DFT results

SCAN+rVV10 run on cubic Ta4Sr3O12 (No. 204) (remark: doubtful) finished: mean density of states in a window of roughly ±0.4 eV centred on E_F = 0.160 states/eV per atom
r2SCAN run on tetragonal Al2Mg6Ba (No. 123), gold replacing magnesium (Au_{Mg}) (14-fold site), with 2.08% gold finished: mean density of states in a window of roughly ±0.4 eV centred on E_F = 0.409 states/eV per atom
r2SCAN run on tetragonal ordered Hf0.5Ti0.5Ga (No. 123), molybdenum replacing hafnium (Mo_{Hf}), site fraction 1/8 finished: mean density of states in a window of roughly ±0.4 eV centred on E_F = 0.573 states/eV per atom
optB88-vdW run on Pt2Si (P31m), Co substituting for Pt (4-fold site), 1 in 18 finished: mean density of states in a window of roughly ±0.4 eV centred on E_F = 0.317 states/eV per atom
r2SCAN+D3(BJ)+SOC run on tetragonal Al7Ag (No. 123) (remark: doubtful) finished: mean density of states in a window of roughly ±0.4 eV centred on E_F = 0.336 states/eV per atom
r2SCAN run on orthorhombic Ag4Pd10NbTa (No. 65) finished: mean density of states in a window of roughly ±0.4 eV centred on E_F = 0.423 states/eV per atom, mixing energy relative to NbPd5Ag2 and TaPd5Ag2 in the I4/mmm structure = 0.060 meV/atom
r2SCAN+D3(BJ) run on tetragonal SnGe4C (No. 119), arsenic replacing germanium (As_{Ge}) (next to 2 Ge and 2 Sn), site fraction 1/20 finished: mean density of states in a window of roughly ±0.4 eV centred on E_F = 0.158 states/eV per atom
optPBE-vdW run on Sc2PAs (R-3m) finished: mean density of states in a window of roughly ±0.4 eV centred on E_F = 0.147 states/eV per atom
HSE06+D3(BJ) run on TaSe2 (P-6m2), W substituting for Ta (site 2 of 3), 1 in 16 (remark: doubtful: the cells may differ in a second way, such as a distortion that only some of them made, so their differences needn't come from the stated change) finished: mean density of states in a window of roughly ±0.4 eV centred on E_F = 0.493 states/eV per atom
r2SCAN+D3(BJ)-ATM run on hexagonal V3NbTa2N6 (No. 174), neutral missing tantalum atom (Va_{Ta}) (site 2 of 2), 36 atoms/cell finished: mean density of states in a window of roughly ±0.4 eV centred on E_F = 0.262 states/eV per atom
HSE06 run on trigonal Al2Ti8C3N3 (No. 164) finished: mean density of states in a window of roughly ±0.4 eV centred on E_F = 0.246 states/eV per atom
vdW-DF2 run on tetragonal SnVNb14 (No. 123), neutral missing niobium atom (Va_{Nb}) (site 1 of 5), 32 atoms/cell finished: mean density of states in a window of roughly ±0.4 eV centred on E_F = 1.182 states/eV per atom
PBEsol run on trigonal ordered Sn0.125Ge0.625Si0.25 (No. 156), gallium replacing silicon (Ga_{Si}) (site 4 of 4), site fraction 1/12 finished: mean density of states in a window of roughly ±0.4 eV centred on E_F = 0.101 states/eV per atom
BEEF-vdW run on orthorhombic FeMn3Nb4 (No. 47), neutral niobium antisite on the manganese site (Nb_{Mn}) (site 1 of 2), 32 atoms/cell finished: mean density of states in a window of roughly ±0.4 eV centred on E_F = 0.672 states/eV per atom, DOS spin polarization near E_F = 20.95 %, cell spin magnetic moment = 1.772 μ_B, maximum local spin moment = 0.802 μ_B
HSEsol run on cubic AgPt4Ca (No. 216), cadmium replacing silver (Cd_{Ag}), site fraction 1/8 (remark: doubtful) finished: mean density of states in a window of roughly ±0.4 eV centred on E_F = 0.360 states/eV per atom
vdW-DF-cx run on monoclinic Ti6Ba2O13 (No. 12), lutetium replacing titanium (Lu_{Ti}) (site 3 of 3), site fraction 1/12 finished: mean density of states in a window of roughly ±0.4 eV centred on E_F = 0.300 states/eV per atom